formula; symmetry; system; functional; result
ZnGaPS; R3m, rhombohedral; -; r²SCAN+rVV10; theoretical Eg^dir 2.07 eV
SrP (strontium phosphide); P-62m, hexagonal; -; the RPA on a reaction (on r²SCAN's orbitals); RPA-calculated energy liberated on incorporation of O2 8.60 eV per molecule
Na2ZrGe2O7; P-1; -; r²SCAN; magnetic moment per atom 0.0 μ_B/atom
ZnBe2Se3 (zinc beryllium selenide); Cc, monoclinic; -; r²SCAN; volume 19 Å^3/atom
RbLiCdO2; C2/m; -; AFQMC on cohesion (with the RPA's size correction); "E_coh (AFQMC) 3.29 eV/atom; relative correlation contribution to the cohesive energy 48 %"
cubic antiperovskite Ca3PN; -; -; HSE06; theoretical Eg^dir 1.61 eV
AlSiO3; P-31m, trigonal; -; r²SCAN+rVV10; "mass density 3.20 g/cm³; formation energy ΔEcp relative to the most competing phases 88 meV/atom; cohesive energy Ec 6.40 eV/atom"
BaGaF5; P212121; -; G0W0@HSE06; "minimum direct energy gap Eg from HSE06-based G₀W₀ 11.32 eV; minimum direct gap minus fundamental gap (G0W0 on HSE06) 0.00 eV"
intermetallic Hf2TcCo(211) surface; Fm-3m, cubic; -; r²SCAN; work function Φ 3.6 eV
ZrAsS; P4/nmm; (111) surface; r²SCAN+rVV10; work function Φ 3.8 eV
DyIrGe2 (dysprosium iridium germanide); Immm, orthorhombic; -; r²SCAN+rVV10; ΔEf -0.9 eV/atom
CoTeO3; Pnma, orthorhombic; -; HSE06; magnetic moment per atom 0.0 μ_B/atom
LaCo4B (lanthanum cobalt boride); P6/mmm, hexagonal; (11-22) face; r²SCAN; work function Φ 3.4 eV
Ti2ZnGe3 (titanium zinc germanide); Amm2, orthorhombic; (001) face; r²SCAN; surface formation energy 1.1 J m⁻²
intermetallic FePd4; I4/m, tetragonal; -; r²SCAN; "highest magnetic moment on any atom 3.56 Bohr magnetons; magnetic polarization J 0.74 T; modulus of the electron spin polarization P(EF) 75 %; energy change from FM to the most stable non-FM ordering 14.9 meV per magnetic atom"
Co2Te3O8(111) surface; C2/c, monoclinic; -; r²SCAN; surface formation energy 0.4 J m⁻²
RbCO2F; P2_1/c, monoclinic; -; r²SCAN; "shear modulus of elasticity 6 GPa; E-modulus 17 GPa"
K3BS3; P2_1/c, monoclinic; -; r²SCAN; magnetic moment per atom 0.0 μ_B/atom
Mg2FeH6 (magnesium iron hydride); Fm-3m, cubic; -; GLLB-SC; theoretical minimum direct gap minus fundamental gap from GLLB-SC 0.00 eV
Mn2FeNbO6; R3; -; a learned potential, quasi-harmonic to first order, on a structure that the potential relaxed and DFT didn't; αc (300 K, MLIP) 6.5 ppm/K
SrZnGe2 (strontium zinc germanide); Cmcm, orthorhombic; -; r²SCAN; volume 22 Å^3/atom
LuNi2Ge3 (lutetium nickel germanide); I4/mmm, tetragonal; -; r²SCAN; magnetic moment per atom 0.0 μ_B/atom
Ti3MoC4 (titanium molybdenum carbide); R-3m, rhombohedral; -; r²SCAN; volume 10 Å^3/atom
Rb4OBr2; I4/mmm, tetragonal; start: r²SCAN; G0W0@r²SCAN; "lowest direct r2SCAN+G0W0 bandgap 2.56 eV; direct QP gap minus fundamental QP gap (G_0W_0 from r2SCAN) 0.00 eV"